Simulation summary

r²SCAN+U predicts that Mg2MnVO6 (P1) has an elastic constant C11 of 314 GPa, an elastic constant C12 of 119 GPa, an elastic constant C13 of 91.7 GPa, an elastic constant C22 of 269 GPa, an elastic constant C23 of 77.6 GPa and an elastic constant C33 of 250 GPa.
r2SCAN predicts that NbW2Mo3 (Cmmm) has an elastic constant C44 of 108 GPa, an elastic constant C55 of 159 GPa and an elastic constant C66 of 103 GPa.
r2SCAN gives Pd2O2F3 (C2/c) an elastic constant C46 of -10.4 GPa.
r²SCAN+U gives ZnNiScO4 (C2/c) an elastic constant C44 of 77.0 GPa, an elastic constant C55 of 86.7 GPa, an elastic constant C66 of 91.1 GPa, an elastic constant C15 of 10.1 GPa, an elastic constant C25 of -3.5 GPa and an elastic constant C35 of 11.0 GPa.
r2SCAN predicts that VRh2Pt6 (C2/m) has an elastic constant C11 of 383 GPa, an elastic constant C12 of 209 GPa, an elastic constant C13 of 165 GPa, an elastic constant C22 of 359 GPa, an elastic constant C23 of 204 GPa and an elastic constant C33 of 380 GPa.
r2SCAN gives Mg4IrAu3 (P4/mmm) an elastic constant C11 of 143 GPa, an elastic constant C12 of 89.7 GPa, an elastic constant C13 of 86.0 GPa, an elastic constant C33 of 137 GPa, an elastic constant C44 of 65.8 GPa and an elastic constant C66 of 69.1 GPa.
r2SCAN gives Mn3Ta2Se8 (Pbam) an elastic constant C44 of 13.1 GPa, an elastic constant C55 of 14.9 GPa and an elastic constant C66 of 24.8 GPa.
r2SCAN predicts that Ca2Ag2Zn (P4/mbm) has an elastic constant C11 of 38.0 GPa, an elastic constant C12 of 38.9 GPa, an elastic constant C13 of 39.4 GPa, an elastic constant C33 of 56.7 GPa, an elastic constant C44 of 21.7 GPa and an elastic constant C66 of 20.1 GPa.
r²SCAN+rVV10 gives Ba2LaAlSe5 (Cmc2_1) an elastic constant C11 of 84.7 GPa, an elastic constant C12 of 25.9 GPa, an elastic constant C13 of 30.3 GPa, an elastic constant C22 of 50.7 GPa, an elastic constant C23 of 29.5 GPa and an elastic constant C33 of 52.7 GPa.
r2SCAN gives ZrIrPtCu (Pmmm) an elastic constant C44 of 132 GPa, an elastic constant C55 of 107 GPa and an elastic constant C66 of 101 GPa.
r2SCAN gives LaCuAl11 (C2/m) an elastic constant C11 of 134 GPa, an elastic constant C12 of 53.9 GPa, an elastic constant C13 of 67.2 GPa, an elastic constant C22 of 154 GPa, an elastic constant C23 of 74.2 GPa and an elastic constant C33 of 104 GPa.
r2SCAN predicts that Sc5HfAs6 (C2/m) has an elastic constant C46 of 19.3 GPa.
r2SCAN predicts that Sc2Mg5Al (Amm2) has an elastic constant C11 of 112 GPa, an elastic constant C12 of 22.7 GPa, an elastic constant C13 of 23.7 GPa, an elastic constant C22 of 106 GPa, an elastic constant C23 of 29.6 GPa and an elastic constant C33 of 97.0 GPa.
r2SCAN gives YB2C2 (P4/mbm) an elastic constant C11 of 526 GPa, an elastic constant C12 of 214 GPa, an elastic constant C13 of 39.3 GPa, an elastic constant C33 of 235 GPa, an elastic constant C44 of 92.6 GPa and an elastic constant C66 of 182 GPa.
r²SCAN+rVV10 predicts that BaLaAgTe3 (P2_1/m) has an elastic constant C11 of 45.4 GPa, an elastic constant C12 of 26.8 GPa, an elastic constant C13 of 23.0 GPa, an elastic constant C22 of 73.4 GPa, an elastic constant C23 of 20.2 GPa and an elastic constant C33 of 61.6 GPa.
r2SCAN gives Lu2Ge2O7 (C2/m) an elastic constant C11 of 262 GPa, an elastic constant C12 of 100 GPa, an elastic constant C13 of 113 GPa, an elastic constant C22 of 184 GPa, an elastic constant C23 of 118 GPa and an elastic constant C33 of 209 GPa.